First-principles data

r2SCAN-D4//ωB97X-D3(BJ) gives the gas-phase ion-pair dissociation e⁻ + NbOCl2 → NbOCl⁺ + Cl⁻ + e⁻ (remark: not checked against measurements) a thermochemical reaction threshold ΔE(0 K) of 9.22 eV.

r2SCAN+rVV10 predicts that Y/Nb co-doped tetragonal HfO2 (P42/nmc) with 6.25% Y and 6.25% Nb on the cation sites (in-plane lattice fixed to the polar phase's (001) plane at 0% biaxial strain, most stable orientation of this phase, one Hf28Y2Nb2O64 special quasirandom structure) (remark: this method missed its lab check; the tetragonal cell is distorted, and is tetragonal only on average) has an orientationally averaged static dielectric constant, clamped cell of 46.9, an out-of-plane static dielectric constant (constant strain, c axis in plane) of 56.9, a minimum principal value of the static relative permittivity tensor at fixed strain of 18.3, an intermediate principal clamped static permittivity ε^S of 52.6 and a largest principal static dielectric constant at fixed strain of 69.8.

DFT-r2SCAN predicts that an In atom (bonded to 4 O; 2.52 Å from the defect) at interstitial H (charge -1; as H on metal; nearest metals Ga at 1.6 Å, In at 2.5 Å, Zn at 3.3 Å, Zn at 3.3 Å and In at 3.3 Å) in amorphous In-Ga-Zn-O (In:Ga:Zn = 2:2:1) (remark: such values missed their lab check, which had only other elements; a learned potential made the glass; usually not the lowest form at this charge; the sign means little, as η is near 1) has a QCC C_Q for In-115 of -234 MHz and a quadrupolar asymmetry of 0.95.

transition-state theory on optB88-vdW//r2SCAN+rVV10 gives MoCl5 adsorbed on a full inhibitor layer of butylamine (bound by BuNH2 → C4H10N* + ½ H2; 5.9 per nm²), less one molecule per cell, on pristine Mo(110) (supercell area of 1.54 nm²) (remark: not checked against measurements; it binds more strongly between the inhibitors; the adsorbed precursor is ionized, so this holds only at about one per cell; with estimated vibrations) a k_B T² d ln k_des/dT for molecular desorption at 400 °C of 1.69 eV, a log10 of the molecular desorption rate constant in s⁻¹ at 250 °C of 0.6, a log10 of the molecular desorption rate constant in s⁻¹ at 400 °C of 4.2 and a log10 of the molecular desorption rate constant in s⁻¹ at 550 °C of 6.5.

a collision-limit estimate on ωB97M-V//PBE0-D3(BJ) gives the gas-phase reaction InCl(NH2)2 → In(NH2)2 + Cl (remark: not checked against measurements) a log10 of the upper limit to the high-pressure-limit rate constant (s⁻¹) at 200 °C of -27.3, a log10 of the upper limit to the high-pressure-limit rate constant (s⁻¹) at 300 °C of -19.6 and a log10 of the upper limit to the high-pressure-limit rate constant (s⁻¹) at 400 °C of -14.2.

LAK on r2SCAN geometries predicts that 4H-SiC (P63mc) doped with arsenic to 1.0×10²¹ cm⁻³ (2.08% of the silicon sites) (neutral dopant in a periodic supercell, quasi-cubic site with 4 C neighbors, undoped r2SCAN lattice parameters, 3m site symmetry, without SOC) (remark: the same calculation in HSE06 missed its lab check; another form is close in energy, and other methods may prefer it) has an optical effective mass along the c axis (undoped host, rigid bands, same electron concentration) of 0.625 m_0 and an optical effective mass for E ⊥ c (pure host, rigid bands, equal electron count) of 0.387 m_0.

r2SCAN+rVV10 predicts that the reaction Si-O + H2O → Si-OH + H-O of one molecule with one Si-O bond in ZrSiO4 glass (in the pre-reaction complex at a representative 1.58 Å Si–O bond, attacked Si coordinated by 4 O, leaving O by 1 Si and 1 Zr at 140° to the bond) (remark: a learned potential made the glass; other bonds change too) has a d(Si–O) between the attacked and leaving atoms of 1.58 Å, a r(Si_attacked–O_molecule) of 3.65 Å, a distance of the transferred hydrogen atom from the molecule's oxygen atom of 0.99 Å and an interatomic distance between the departing O and the migrating H of 3.04 Å.

r2SCAN with HSE06 band edges predicts that interstitial As in α-quartz SiO2 (P3221) (with the pure elements as reservoirs) (remark: a lower state may be missing; not checked against measurements) has a ΔH_f (E_F = E_VBM + E_g/2) of 5.13 eV and a lowest-formation-energy charge state at midgap of 0.00 e.

r2SCAN+rVV10//rev-vdW-DF2 predicts that the decomposition of surface-bound RuH(PF3)4 to surface-bound Ru(PF3)4 and hydrogen adatom on Ru(0001) (remark: this method puts whole depositions too far uphill; a bond is so stretched that an adsorbate may be little more than its pieces) has a reaction energy for separately adsorbed reactants and products of -0.32 eV.

harmonic transition-state theory on rev-vdW-DF2 gives the reaction CO2* → CO* + O* on Ru/Si-terminated CsCl-type RuSi(110) (remark: this method missed its lab check on barriers) a log10 k_f(200 °C) in s⁻¹ of 8.1, a log10 k_f(300 °C) in s⁻¹ of 8.5, a log10 k_f(400 °C) in s⁻¹ of 8.8, a log10(k_rev/s⁻¹) at 300 °C, per site at unit coverages of 0.9 and a log10 of the reaction probability per gas-surface collision at 300 °C of -4.0.

LAK on r2SCAN geometries gives an O atom (bonded to 1 In and 3 Zn at 1.88 to 2.30 Å) in amorphous In-Ga-Zn-O (In:Ga:Zn = 2:1:1) (pristine structure from quench run 6) (remark: such values missed their lab check; a learned potential made the glass) a C_Q(¹⁷O) of -1.46 MHz.

DD-PBE0 predicts that oxygen vacancy in amorphous In–Zn–O (In:Zn = 5:1) (realization no. 4 of the 174-atom cell, electron chemical potential at the CBM, atomic reference ½O2) (remark: a learned potential made the glass; not checked against measurements) has a ΔE_f of the most stable configuration among the sites, q = +2 of 1.60 eV and a ΔE_f of the most stable configuration among the sites, q = 0 of 2.15 eV.

rev-vdW-DF2 predicts that an atomic Cl adlayer on the Mo/Si-terminated (110) surface of tetragonal MoSi2 (A = 1.25 nm²) (remark: not checked against measurements; the surface itself rearranges) has an E_f per adsorbate at 12.0 nm⁻² (average, referenced to Cl2(g)) of -1.44 eV.

DFT-r2SCAN predicts that interstitial H in amorphous In-Ga oxide (In:Ga = 1:5) (charge -1, as a hydroxyl whose O is bonded to Ga at 1.95 Å, In at 2.20 Å, with the next O 2.23 Å from H) (remark: a learned potential made the glass; this method's wavenumbers just missed their lab check) has an O-H stretching frequency in the harmonic approximation of 3661 1/cm, an O–H bond length of 0.969 Å and a H Bader charge of 0.59 e.

r2SCAN+rVV10 gives Mn at the Cu(111)/bilayer graphene coincidence interface (substituting on the most compressed Cu site, one solute atom per 0.66 nm², matched at 12:13 surface cells, rotated by 16.1°, graphene strained by -1.5% and -1.5%) (remark: not checked against measurements; an idealized interface, with no sites tried inside the graphene) an E_seg vs. substitutional solute in bulk Cu (E_seg < 0: segregation favored) of 0.02 eV.

DFT-PBEsol predicts that tungsten substituting for copper at the Σ5 (310)[001] symmetric tilt grain boundary in θ-CuAl2 (one solute per 0.91 nm² of boundary area) (remark: not checked against measurements) has a Δ(2γ_int) per solute atom in the Rice-Wang model, solute at its most stable site on either fracture surface (negative = embrittling) of 0.08 eV.